## monoclinic La₂RbBr₆ in C2/m, no. 12
r²SCAN+rVV10 shifted to the HSE06 gap results
calculated onset above band gap: 0.24 eV
onset of direct absorption at 10 per μm: 0.91 eV
direct absorption at 589 nm: 3.1 per μm
efficiency of an ideal solar cell 0.5 μm thick by direct absorption: 17.9 %

## monoclinic LaPb₂KSe₄ in P2/m, no. 10
r²SCAN+rVV10 shifted to the HSE06 gap results
calculated onset above band gap: 0.50 eV
onset of direct absorption at 10 per μm: 3.01 eV
direct absorption at 589 nm: 0.25 per μm
efficiency of an ideal solar cell 0.5 μm thick by direct absorption: 14.1 %

## AgRuCl6 in R-3
r²SCAN shifted to the HSE06 gap results
calculated onset above band gap: 0.03 eV
onset of direct absorption at 10 per μm: 1.19 eV
direct absorption at 589 nm: 25 per μm
efficiency of an ideal solar cell 0.5 μm thick by direct absorption: 30.8 %

## tetragonal SnHg₂Se₄ in I4̄, no. 82
r²SCAN+rVV10 shifted to the HSE06 gap results
calculated onset above band gap: 0.05 eV
onset of direct absorption at 10 per μm: 2.31 eV
direct absorption at 589 nm: 7.9 per μm
efficiency of an ideal solar cell 0.5 μm thick by direct absorption: 29.7 %

## rhombohedral RuLa₇Cl₁₂ in R3̄, no. 148
r²SCAN+rVV10 shifted to the HSE06 gap results
calculated onset above band gap: 0.02 eV
onset of direct absorption at 10 per μm: 0.56 eV
direct absorption at 589 nm: 12 per μm
efficiency of an ideal solar cell 0.5 μm thick by direct absorption: 9.0 %

## Ba3LuRu2O9 in P63/mmc
r²SCAN shifted to the HSE06 gap results
calculated onset above band gap: 0.10 eV
onset of direct absorption at 10 per μm: 1.86 eV
direct absorption at 589 nm: 3.0 per μm
efficiency of an ideal solar cell 0.5 μm thick by direct absorption: 26.8 %

## monoclinic GaMnTeO₆ in C2/c, no. 15
r²SCAN+U shifted to the HSE06 gap results
calculated onset above band gap: 0.30 eV
onset of direct absorption at 10 per μm: 2.81 eV
direct absorption at 589 nm: 0.00 per μm
efficiency of an ideal solar cell 0.5 μm thick by direct absorption: 11.0 %

## monoclinic GaI₂ in C2/m, no. 12
r²SCAN+rVV10 shifted to the HSE06 gap results
calculated onset above band gap: 0.18 eV
onset of direct absorption at 10 per μm: 3.08 eV
direct absorption at 589 nm: 0.00 per μm
efficiency of an ideal solar cell 0.5 μm thick by direct absorption: 11.3 %

## orthorhombic GaScCa₂Se₅ in Cmc2₁, no. 36
r²SCAN shifted to the HSE06 gap results
calculated onset above band gap: 0.22 eV
onset of direct absorption at 10 per μm: 3.27 eV
direct absorption at 589 nm: 0.00 per μm
efficiency of an ideal solar cell 0.5 μm thick by direct absorption: 12.1 %

## orthorhombic ordered CaTe₀.₈Se₀.₂ in Immm, no. 71
r²SCAN+rVV10 shifted to the HSE06 gap results
calculated onset above band gap: 1.06 eV
onset of direct absorption at 10 per μm: 3.51 eV
direct absorption at 589 nm: 0.00 per μm
efficiency of an ideal solar cell 0.5 μm thick by direct absorption: 1.7 %

## monoclinic Ag₂BaSiTe₂Se₂ in C2, no. 5
r²SCAN+rVV10 shifted to the HSE06 gap results
calculated onset above band gap: 1.15 eV
onset of direct absorption at 10 per μm: 2.80 eV
direct absorption at 589 nm: 1.1 per μm
efficiency of an ideal solar cell 0.5 μm thick by direct absorption: 11.6 %

## monoclinic Bi₂SbS₄Br in C2/m, no. 12
r²SCAN shifted to the HSE06 gap+SOC results
calculated onset above band gap: 0.51 eV
onset of direct absorption at 10 per μm: 1.30 eV
direct absorption at 589 nm: 30 per μm
efficiency of an ideal solar cell 0.5 μm thick by direct absorption: 2.8 %